Simulation summary

HISS predicts that one F atom replacing one O atom in amorphous In-Ga-Zn oxide (In:Ga:Zn atomic ratio 1:1:2) (O site with Ga–O = 1.82 Å and Zn–O = 1.96, 1.97 Å before defect formation) (remark: a learned potential made the glass; not checked against measurements; one site in one model) has a (+1/−1) charge transition level below the CBM of -0.78 eV.

transition-state theory on optB88-vdW//r2SCAN+rVV10 predicts that tetrakis(dimethylamido)molybdenum adsorbed on a full inhibitor layer of acetylacetone (enol) (bound by Hacac + OH* → C5H7O2* + H2O; 3.6 per nm²) on amorphous Al2O3 with 7.2 OH per nm² (1.11 nm² cell) (remark: not checked against measurements; one patch of a glass that a learned potential made; the slab has a lower form; with estimated vibrations) has a log10 of the rate coefficient for molecular desorption in s⁻¹ at 150 °C of 9.4, a log10 of the rate coefficient for molecular desorption in s⁻¹ at 250 °C of 11.2 and a log10 of the rate coefficient for molecular desorption in s⁻¹ at 350 °C of 12.4.

r2SCAN+rVV10 gives the band of the Mo-O stretch of O bonded to Mo (one mode per cell) at the reacting site after the step MoOCl4 → MoOCl3* + Cl* on Al(111) with no preadsorbed species (slab model with a cell area of 1.1 nm²) (remark: such values missed their lab check in r2SCAN+rVV10; the product may have lower forms) an ω_harm of 986 cm⁻¹.

r2SCAN+rVV10 gives polar orthorhombic (Pca21) Hf0.5Zr0.5O2 ((011) film at -1% biaxial strain, one quasi-random Hf16Zr16O64 cell) a cell volume divided by the number of cation sites of 33.13 Å^3, a ⟨δ_polar⟩ of the anions from fluorite sites of 0.293 angstrom and an average in-plane stress (positive = tensile, negative = compressive) of -3.8 GPa.

RPBE//rev-vdW-DF2 predicts that SiFI(a) → SiI(a) + F(a) on the Si-terminated (112) face of the tetragonal polymorph of WSi2 (remark: not checked against measurements) has a surface reaction energy ΔE, each adsorbate in its own cell of -0.41 eV.

r²SCAN predicts that Ge at an interstitial site in 4H-SiC (lowest-energy state along the hop path) (remark: a rival form or path lies close; not checked against measurements) has a relaxation volume in charge state +2 with the Fermi level at the valence band maximum of 14.8 Å^3 and a ΔV_rel (q = +2, E_F = E_C) of 15.5 Å^3.

r2SCAN+rVV10 predicts that Zn/Hf co-substituted wurtzite AlN with cation-site fractions of 8.33% Zn and 8.33% Hf ((0001) layer biaxially strained by 0%, one Al40Zn4Hf4N48 quasirandom cell, no configurational averaging) (remark: the same calculation in HSE06 missed its lab check) has a computed band gap (counting any defect levels) of 2.91 eV.

r2SCAN+rVV10 predicts that H adatom on clean InAs(110) (adsorbate surface density 0.64 × 10¹⁸ m⁻²) has a q_ads (Bader, net) of -0.22 e, an E_vac(after adsorption) − E_vac(before adsorption) of -0.09 eV and an unsigned net spin moment of the adsorbate by Hirshfeld population analysis of 0.00 Bohr magnetons.

r²SCAN predicts that (Ca, O)-codoped rock-salt AlN with 8.33% of the cations replaced by Ca and 8.33% of the anions by O (zero external stress, random alloy modelled by one Al44Ca4N44O4 SQS) (remark: not checked against measurements) has a lattice constant a of 4.116 angstrom.

scalar-relativistic r2SCAN predicts that a pair of neutral Sr and Ta atoms in vacuum (stationary Ta atom bombarded by Sr at the stated lab energy, classical treatment, repulsive wall only, lowest state found) (remark: not checked against measurements) has a nuclear stopping cross section per target atom at a projectile energy of 148 eV of 330 eV Å², a nuclear stopping cross section per target atom at a projectile energy of 445 eV of 635 eV Å², a nuclear stopping cross section per target atom at a projectile energy of 1484 eV of 1190 eV Å² and a nuclear stopping cross section per target atom at a projectile energy of 4453 eV of 1990 eV Å².

r2SCAN on r2SCAN+rVV10 geometries gives the reaction Hf-O + H2 → Hf-H + H-O of one molecule with one Hf-O bond in HfO2 with an amorphous structure (scission of a representative 2.2 Å bond, with 8 O around the attacked hafnium and 3 Hf around the leaving oxygen, whose other bonds lie 103° and 144° from it) (remark: barely checked against measurements; a learned potential made the glass; other bonds change too; probably about 0.2 eV too low, to judge by coupled cluster on molecules; the search is unsure in glasses with a metal; the attacked bond doesn't fully break; a higher saddle may lie on the way) an E_TS (vs. free gas + empty glass) of 2.76 eV.

r²SCAN gives Sn interstitial in hydrogenated amorphous silicon nitride (a-SiN:H, 20 at.% H) (charge 0 e, most stable site in each amorphous cell, cell-averaged) (remark: the glass is a bond-switching model; the guest binds to a flaw of the glass in some cells) a Sn Bader charge of 1.10 e and a total magnetic moment of 0 Bohr magnetons.